Computed values

Formula & Space group & Case & Method & Remark & Result \\
\hline
CeS3 & P21/m & - & DFT-HSE06 & - & calculated layer band gap 1.70 eV \\
SrH4P2O4(100) surface & C2/c & terminated by 2 H over P & r²SCAN+rVV10 & - & cleavage energy 12.2 meV/Å²; tensile surface stress averaged over directions 0.0 N/m \\
Sn3Ga4Sr11 & Fm-3m & Al in dilute solid solution & DFT-r2SCAN & it replaces Sr & heat of solution at saturation -0.54 eV; change of volume -41.4 Å³ per solute atom; solute moment 0.2 μB \\
zinc-blende BeS & F-43m & vacant sulfur site (Vac_S) & DFT-HSE06 & - & transition level above valence band (+2/+1) 2.16 eV; transition level below conduction band (+2/+1) 1.93 eV; transition level above valence band (+1/0) 2.30 eV; transition level below conduction band (+1/0) 1.80 eV \\
AlPtBa & P4/nmm & - & r²SCAN+rVV10 & - & formation energy -0.86 eV/atom \\
LaNiO3 & R-3c & (0001) surface, ending in half a plane of Ni over LaO3 & DFT-r2SCAN & - & outer atoms move out from slab middle (Ni) -0.53 Å \\
Dy3AgGeS7 & P63 & interstitial H & DFT-HSE06 & 4f levels left out & transition level above valence band (+1/-1) 1.60 eV; transition level below conduction band (+1/-1) 1.33 eV \\
C3H2CuN7 & P21/c & - & DFT-HSE06 & - & calculated layer band gap 3.23 eV \\